First-principles data

[DFT (LDA)] tetragonal Cd2GeSe4 [I-4], As replacing Se (As(Se)), 1/20 substitution: calculated width of the largest electronic gap close to E_F = 0.279 eV, calculated E_LUMO − E_HOMO = 0.279 eV